DFT results

compound, space group, theory, result
Ba3PbSn2O9, P-3m1, r²SCAN shifted to the HSE06 gap, index of refraction at 589 nm for light polarized perpendicular to the c-axis 2.29; refractive index n in the crystallographic c direction at λ = 589 nm 2.28
monoclinic C14H8Cu2N6O, #15, r²SCAN+rVV10 shifted to the HSE06 gap, principal refractive index at 589 nm (axis inclined 3° to c) 1.84; 589 nm index of refraction with vibration direction approximately normal to (100) 2.16; b-axis refractive index at 589 nm 2.17
orthorhombic C5H13NO, #19, r²SCAN+rVV10 shifted to the HSE06 gap, refractive index along the a axis at 589 nm 1.59; b-axis refractive index at 589 nm 1.57; refractive index n in the crystallographic c direction at λ = 589 nm 1.58
trigonal KCaPuCl6, #163, r²SCAN+rVV10 shifted to the HSE06 gap, index of refraction at 589 nm for light polarized perpendicular to the c-axis 1.63; refractive index n in the crystallographic c direction at λ = 589 nm 1.60
triclinic EuFeP2O7, #2, r²SCAN+U shifted to the HSE06 gap, 589 nm refractive index along an indicatrix axis inclined at 31° to b 1.83; index of refraction at 589 nm along a principal axis tilted 29° from a 1.87; principal refractive index at 589 nm (axis inclined 26° to c) 2.23
orthorhombic K3PtHS2O6Cl2, #36, r²SCAN shifted to the HSE06 gap, refractive index along the a axis at 589 nm 1.83; b-axis refractive index at 589 nm 1.72; refractive index n in the crystallographic c direction at λ = 589 nm 1.71
monoclinic SrCaSn(PO4)2, #11, r²SCAN shifted to the HSE06 gap, principal refractive index at 589 nm (axis inclined 53° to c) 1.75; index of refraction at 589 nm along a principal axis tilted 37° from a 1.77; b-axis refractive index at 589 nm 1.77
triclinic C13H21BrMgO, #2, r²SCAN+rVV10 shifted to the HSE06 gap, index of refraction at 589 nm along a principal axis tilted 27° from a 1.58; 589 nm refractive index along an indicatrix axis inclined at 51° to b 1.74; principal refractive index at 589 nm (axis inclined 43° to c) 1.77